Calculated properties

We ran HSE06 hybrid DFT on MgIn2Se4 (space group No. 166) and found that its calculated least direct gap is 1.29 eV.

We ran GGA-PBEsol on the (001) surface of SrIr2Ge2 (space group I4/mmm) and found that its surface energy is 1.02 J/m2.

We ran r2SCAN meta-GGA on AgCu2TaSe4 (100) (space group No. 111) and found that its surface energy is 0.42 J/m2.

We ran r2SCAN+rVV10 on scheelite-type BaMoO4 (space group I41/a) and found that its elongation of the equilibrium shape is 1, its flatness of the equilibrium shape is 1.16, its share of the equilibrium shape on its main form of face is 46 %, its mean surface energy of the equilibrium shape is 0.64 J/m², its formation energy of a 5 nm particle is -2.717 eV per atom and its sphericity of the equilibrium shape is 0.934.